weissbergite (thallium antimony sulfide) (P-1), Te atom occupying a S lattice site (TeS) (site 4 of 4), site fraction 1/16 by N12 (remark: doubtful: it includes the strain energy of another functional's geometry) → energy of substitution 0.42 eV
hexagonal TaCo₃ (P6₃/mmc), Rh atom occupying a Co lattice site (RhCo), site fraction 1/18 by DFT-LDA (remark: doubtful: it includes the strain energy of another functional's geometry) → energy of substitution -0.10 eV
orthorhombic PdHgRh₂O₆ (Cmmm), As atom occupying an O lattice site (AsO) (2-fold site), site fraction 1/18 by TM (remark: doubtful: it includes the strain energy of another functional's geometry) → energy of substitution 2.57 eV
In4AlPSb4 (Cm), Cd substituting for In (site 2 of 4), 1 in 12 by DFT-LDA (remark: doubtful: it includes the strain energy of another functional's geometry) → energy of substitution 0.41 eV
trigonal Hf₂NbC₃ (P-3m1), Ta atom occupying a Hf lattice site (TaHf), site fraction 1/8 by r2SCAN meta-GGA → energy of substitution 0.74 eV
monoclinic Sn₃Si₁₃ (Pm), Ga atom occupying a Sn lattice site (GaSn) (site 2 of 3), site fraction 1/6 by r²SCAN-L (remark: doubtful: it includes the strain energy of another functional's geometry) → energy of substitution -0.38 eV
trigonal Ta₂WMoSe₈ (P3m1), S atom occupying a Se lattice site (SSe) (site 1 of 8), site fraction 1/24 by r²SCAN+D3(BJ) → energy of substitution -0.59 eV
NaCr3O8 (C2/m), N substituting for O (site 3 of 3), 1 in 24 by DFT-LDA (remark: doubtful: it includes the strain energy of another functional's geometry) → energy of substitution 3.55 eV
ScHfTe4 (P2/m), Ti substituting for Hf, 1 in 4 by GAM (remark: doubtful: it includes the strain energy of another functional's geometry) → energy of substitution 0.36 eV
mitrofanovite Pt₃Te₄, Ru atom occupying a Pt lattice site (RuPt) (next to 6 Te), site fraction 1/12 by r2SCAN meta-GGA → energy of substitution 0.95 eV
tetragonal CaLa₅S₈ (I-4), Zr atom occupying a La lattice site (ZrLa) (site 1 of 2), site fraction 1/10 by PET-OMat-S (machine-learned potential) → energy of substitution 2.20 eV
quicklime (CaO), Bi atom occupying a Ca lattice site (BiCa), site fraction 1/16 by DFT-LDA (remark: doubtful: it includes the strain energy of another functional's geometry) → energy of substitution 6.88 eV
modified-fluorite ruthenium(IV) oxide, S atom occupying an O lattice site (SO), site fraction 1/32 by HSE06 hybrid DFT (remark: doubtful: it includes the strain energy of another functional's geometry) → energy of substitution 2.16 eV
orthorhombic YTiO₃, P atom occupying an O lattice site (PO) (5-fold site), site fraction 1/24 by r²SCAN+D3(BJ)-ATM (remark: doubtful: it includes the strain energy of another functional's geometry) → energy of substitution 6.34 eV
tetragonal Ta₂VSi₂ (P4/mbm), Cr atom occupying a vanadium lattice site (Cr_V), site fraction 1/6 by GGA-PBEsol (remark: doubtful) → energy of substitution 0.66 eV
tetragonal Hf₃ZrO₈ (I-42m), Bi atom occupying a Zr lattice site (BiZr), site fraction 1/5 by optB86b-vdW (remark: doubtful: it includes the strain energy of another functional's geometry) → energy of substitution 8.24 eV
Mg2TiSiN4 (Pmn21), O substituting for N (site 1 of 3), 1 in 16 by AM05 (remark: doubtful: it includes the strain energy of another functional's geometry) → energy of substitution -1.26 eV
trigonal SrCa₂Te₃ (P-3m1), I atom occupying a Te lattice site (ITe) (next to 3 Ca and 3 Sr), site fraction 1/12 by HSE06 hybrid DFT (remark: doubtful: it includes the strain energy of another functional's geometry) → energy of substitution 1.22 eV
tetragonal In₂PBi (I-42d), As atom occupying a Bi lattice site (AsBi), site fraction 1/8 by MACE-MPA-0 (machine-learned potential) → energy of substitution -0.39 eV
rhombohedral Cd₄ZnS₄Te (R3m), Au atom occupying a Cd lattice site (AuCd) (site 4 of 4), site fraction 1/16 by OFR2 (remark: doubtful: it includes the strain energy of another functional's geometry) → energy of substitution 2.13 eV
rhombohedral Y₂GaTe (R-3m), Sc atom occupying an Y lattice site (ScY), site fraction 1/14 by GGA-PBEsol → energy of substitution 0.38 eV
trigonal In₅Ga₃TeSe₇ (P3m1), Hg atom occupying an In lattice site (HgIn) (site 5 of 5), site fraction 1/15 by r²SCAN+rVV10 → energy of substitution 1.48 eV
orthorhombic CaAl₂Se₄ (Cccm), In atom occupying an Al lattice site (InAl), site fraction 1/12 by MS0 (remark: doubtful: it includes the strain energy of another functional's geometry) → energy of substitution 1.32 eV
rhombohedral Ag₃NO₃Se (R3c), Be atom occupying a N lattice site (BeN), site fraction 1/4 by PET-OMat-S (machine-learned potential) → energy of substitution -0.57 eV